Simulation summary

compound & method & remark & result \\
\hline
a-Si$_{0.84}$Sr$_{0.16}$O$_{0.35}$N$_{0.99}$ & r²SCAN+rVV10 & a learned potential made the glass & ρ 3.18 g cm⁻³ \\
amorphous Si73Mg15Y12 oxide & r²SCAN+rVV10 & a learned potential made the glass & ρ 2.81 g cm⁻³ \\
amorphous In41Sn36Ga23 oxide & r²SCAN+rVV10 & a learned potential made the glass & ρ 6.43 g cm⁻³ \\
a-Ta$_{2}$O$_{5}$–TiO$_{2}$–GeO$_{2}$–HfO$_{2}$ (50.4 mol% Ta$_{2}$O$_{5}$, 19.5 mol% TiO$_{2}$, 18 mol% GeO$_{2}$, 12 mol% HfO$_{2}$) & r²SCAN+rVV10 & a learned potential made the glass & ρ 7.008 g cm⁻³; E 96.441 GPa; mean coordination of the cations 5.578; avg. bond length 1.953 Å; ΔE$_{f}$ -2.954 eV/atom \\
amorphous Si58La25Al17 oxynitride with 45% N & r²SCAN+rVV10 & a learned potential made the glass & ρ 3.996 g cm⁻³; E 118.752 GPa; mean coordination of the cations 4.800; avg. bond length 2.048 Å; ΔE$_{f}$ -2.333 eV/atom \\
a-Al$_{0.39}$Si$_{0.31}$Hf$_{0.21}$Zr$_{0.09}$O$_{0.83}$N$_{0.65}$ & r²SCAN+rVV10 & a learned potential made the glass & ρ 4.91 g cm⁻³ \\
a-Si$_{39}$Te$_{35}$Ge$_{26}$ & r²SCAN+rVV10 & a learned potential made the glass & ρ 4.415 g cm⁻³; E 43.123 GPa; mean coordination 3.297; avg. bond length 2.496 Å; ΔE$_{f}$ 0.109 eV/atom \\
a-Se$_{32.3}$Sb$_{25}$Ge$_{22}$Te$_{20.7}$ & a learned potential & - & ρ 5.253 g cm⁻³; atom density 32.171 atoms/nm³; mean coordination number ⟨r⟩ 2.928 \\